r2SCAN meta-GGA gives MnTiO4(1 0 0) [#119] (5.6 Å slab) a ⟨dNN⟩ of 1.824 angstrom, a slab thickness d between the centres of the outermost atoms of 4.616 angstrom and a shortest interatomic distance d_min of 1.755 angstrom.
vdW-DF3-opt2 predicts that a slab model of the (10-10) surface of In3Cu2RhMg3 (thickness t ≈ 13 Å (ordered-cell indices)) has a density of states N(E) averaged over approximately EF ± 0.2 eV of 0.386 states/eV per atom.
HSEsol gives In5NiY3(10-10) [#189] (6.4 Å slab) (remark: doubtful: it includes the strain energy of another functional's geometry) a surface energy σ of 1.20 J/m².
HSE06 hybrid DFT gives InIr2Zr [#139] a computed VBM–CBM gap of 0.00 eV.
DFT (PBEsol) gives Ta2Se3 [#11] a V/N of 19.4 Å3/atom.
r2SCAN meta-GGA gives MoTiC(11-20) [#160] (6.0 Å slab) a work function of 3.34 eV.
PBEsol+DMFT gives Bi substituting for Ti in ilmenite NiTiO3 [R-3] (1 in 8) (remark: not the ground state) a maximum dynamically screened moment of a d shell in the paramagnetic state of 1.848 μ_B and a highest instantaneous on-site magnetic moment of the d electrons of 1.894 μ_B.
r2SCAN meta-GGA predicts that Sn4Au2Pd(0 1 0) [#12] (10.4 Å slab) has a density of states N(E) averaged over approximately EF ± 0.2 eV of 0.416 states/eV per atom.
DFT (PBEsol) gives Al-site Ag (AgAl) in Al6Ge5 [#167] (substituted fraction x = 1/24) (remark: doubtful) a substitutional energy of 0.88 eV.
r2SCAN meta-GGA gives Cd-site Zn (ZnCd) in a sheet of CdI2 (substituted fraction x = 1/16) an IP of 6.69 eV.
r2SCAN meta-GGA predicts that Ru3Cr(11-20) [#187] (8.0 Å slab) has a ⟨dNN⟩ of 2.460 angstrom, a slab thickness d between the centres of the outermost atoms of 6.572 angstrom and a shortest interatomic distance d_min of 2.321 angstrom.
HSE06 hybrid DFT predicts that W substituting for Ti (site 1 of 4) in Ti8CN4 [P-4m2] (1 in 16) has a substitutional energy of 1.88 eV.
HSE06 hybrid DFT gives Ca2SiO4(0 0 1) [#15] (8.9 Å slab) an IP of 7.52 eV.
DFT (PBEsol) gives RhScAs(10-10) [#189] (22.7 Å slab) a density of states N(E) averaged over approximately EF ± 0.2 eV of 0.704 states/eV per atom.
HISS gives a slab model of the (001) surface of Rh3Ti2 (thickness of about 8 Å, with substitution of the outermost Rh by Ni) a density of states N(E) averaged over approximately EF ± 0.2 eV of 0.810 states/eV per atom.
DFT (PBEsol) gives Cu4Ag3InCo2 [#38] (remark: doubtful: the cell and its end members may not have kept one structure) a CoAg2Cu2–CoIn2Cu2 mixing energy (I4/mmm endmembers as reference) of -35.89 meV atom⁻¹.
DFT (PBEsol) predicts that AlTa2(1 0 1) [#140] (17.8 Å slab) has a work function of 4.24 eV.
DFT (PBEsol) predicts that Si substituting for Sb (next to 1 Ga and 3 In) in In3Ga2AlSb6 [Pm] (1 in 12) has a substitutional energy of 0.84 eV.
vdW-DF2 gives PbCl2-type EuCl2(0 1 0) (4.4 Å slab) a highest spin magnetic moment among all atomic sites of 6.654 μ_B.
r2SCAN meta-GGA gives Ca-site Na (NaCa) in SnCa2O4 [#55] (substituted fraction x = 1/8) a net μ_spin per cell of 1 μ_B and a highest spin magnetic moment among all atomic sites of 0.173 μ_B.
PET-MAD-S 1.6 (machine-learned potential) predicts that Ag5Zr3(1 1 0) [#123] (9.4 Å slab) has a surface energy σ of 1.27 J/m².
DD-r²SCANH predicts that S-site Se (SeS) in Na2KPO3S [#8] (substituted fraction x = 1/4) has a computed widest DOS gap near the Fermi level EF of 6.997 eV and a computed gap between the highest occupied and lowest unoccupied levels of 6.997 eV.
PET-OMAD-S (machine-learned potential) gives Ti3ZrHfN5 [#107] a K0 of 260 GPa.
PBEsol+DMFT predicts that V3TiO8 [#6] has a maximum dynamically screened moment of a d shell in the paramagnetic state of 0.960 μ_B and a highest instantaneous on-site magnetic moment of the d electrons of 1.588 μ_B.